Computed values

Task: estimate the r²SCAN result for an O atom (bonded to 4 Zn; 3.81 Å from the defect) at interstitial H (charge -1; as a hydroxyl; nearest metals Ga at 2.4 Å, Zn at 2.4 Å, Zn at 2.8 Å, Zn at 3.0 Å and Zn at 3.1 Å) in amorphous Ga-Zn oxide (Ga:Zn = 1:5) (remark: not checked against measurements; a learned potential made the glass; metals trap two of the electrons, and in HSE06 such forms are almost never as stable as charge +1; includes a lasting rearrangement of the glass; without the cell's charged background, about 0.2 eV higher per unit of positive charge; with the core hole its sign may differ).
Answer: initial-state O 1s core-level shift (CLS) from the mean O binding energy in the defect-free film -0.18 eV and O 1s BE shift (initial state only, same atom, defective minus pristine) -0.14 eV

Q: What does rev-vdW-DF2//r2SCAN+rVV10 give for the reaction Ti* + 4 Htfac(g) → Ti vacancy holding 4 H + Ti(tfac)4(g) (tfac = trifluoroacetylacetonate) at a top Ti atom (originally bonded to 5 O) on bare (110) surface of rutile TiO₂ (1.15 nm^2 surface supercell) (remark: r2SCAN+rVV10 missed its lab check on which materials etch; sensitive to the slab's thickness)?
A: The net reaction energy per atom removed is -1.05 eV.

Q: What does r²SCAN give for an O atom (bonded to 3 In; 1.79 Å from the defect) at interstitial H (charge +1; as a hydroxyl; nearest metals Zn at 2.5 Å, In at 2.8 Å, In at 2.9 Å, In at 2.9 Å and In at 3.0 Å) in a-InGaZnO (In:Ga:Zn = 10:1:1) (remark: such values missed their lab check; a learned potential made the glass)?
A: The NQCC C_Q for ¹⁷O is -4.30 MHz and the quadrupolar asymmetry is 0.67.

Task: estimate the r2SCAN+rVV10 result for the reaction Ge-Ge + H2 → Ge-H + H-Ge of one molecule with one Ge-Ge bond in amorphous GeSe (at one 2.52 Å bond picked as typical, with the attacked Ge bonded to 4 Ge, and the leaving Ge to 2 Se and 2 Ge at angles of 85°, 114° and 120° to the bond, in the product) (remark: a learned potential made the glass; other bonds change too).
Answer: atoms-in-molecules (AIM) charge on the Ge undergoing attack 0.47 e, AIM charge on the departing germanium atom 0.81 e, Bader charge of the molecule's attacking hydrogen -0.29 e and transferred-H Bader charge -0.30 e

Q: What does RPBE//rev-vdW-DF2 give for the reaction Al(CH3CH(CH2)CH3)2(CH3O)* → Al(CH3CH(CH2)CH3)(CH3O)* + CH3CH(CH2)CH3* on Al-terminated D023-ZrAl3(110) (remark: this method puts whole depositions too far uphill)?
A: The ΔE_rxn (species adsorbed separately) is -0.49 eV.

Task: estimate the r²SCAN result for interstitial W in zinc-blende ZnS (F-43m) (remark: the spin is unsure; a lower state may be missing).
Answer: local magnetic moment on the W atom in charge state +2, within its PAW sphere 1.52 Bohr magnetons, local magnetic moment on the W atom in charge state +1, within its PAW sphere 0.78 Bohr magnetons and local magnetic moment on the W atom in charge state -1, within its PAW sphere 2.05 Bohr magnetons

Task: estimate the HISS result for Ge on Si's site near the interface of pseudomorphic Si0.75Ge0.25 on Si(001) (depth 3.4 Å in Si (interface 1), site coordinated by 4 Si) (remark: one site in one model; shallow levels aren't counted).
Answer: stable charge state across the Si₀.₇₅Ge₀.₂₅ band gap 0.00 e

Task: estimate the HSE06 result for a Zn atom (bonded to 3 O at 1.97 to 2.07 Å and 1 N at 2.00 Å; bonded to the added N; 3.1 Å into the amorphous InGaZn4O7 from the interface) at an O vacancy with added N (charge +4; spin moment 1 μB; 1.7 Å into the amorphous InGaZn4O7 from the interface) in a stack of amorphous Al2O3 on amorphous InGaZn4O7 (remark: one small model of the interface; includes a wider rearrangement of the stack; atoms move off their sites).
Answer: q_IAO(Zn) in the ground state 1.50 e

Q: What does r2SCAN with semicore states give for an O atom (bonded to 4 Zn at 1.87 to 2.11 Å) in a-GaZnO (Ga:Zn = 1:2) (defect-free quenched configuration #4) (remark: such values missed their lab check; a learned potential made the glass)?
A: The NQCC C_Q for ¹⁷O is 2.67 MHz.

Q: What does transition-state theory on RPBE with r2SCAN+rVV10's prefactor give for a single In atom adsorbed at a close-packed step of W(110) (remark: the same calculation in r2SCAN+rVV10 missed its lab check on barriers; only a scale, as the barrier is under 3 kT)?
A: The Γ_hop per path on the terrace at 400 °C is 1.4e+11 s⁻¹.

Q: What does r²SCAN give for an ordered alloy with S on 1 of 8 P sites in InP (indium phosphide) (F4̄3m, No. 216) (In₈P₇S (F4̄3m), uncharged cell, stretched in the [111] direction with all other strains free to relax)?
A: The true stress at 1% tensile strain is 0.72 GPa, the true stress at 2.5% tensile strain is 1.90 GPa, the true stress at 5% tensile strain is 4.02 GPa, the true stress at 7.5% tensile strain is 6.05 GPa, the true stress at 10% tensile strain is 7.87 GPa and the true stress at 12.5% tensile strain is 9.33 GPa.

Q: What does r²SCAN give for Si₃Ge (space group P-4m2) in which In replaces 3.12% of the Ge atoms (3.8×10²⁰ cm⁻³) (atomically ordered alloy, neutral dopants on a regular lattice, r2SCAN cell of the dopant-free crystal) (remark: the same calculation in HSE06 missed its lab check)?
A: The SOC correction to m*_opt for the undoped host with rigid bands filled to the same hole density is 8 %.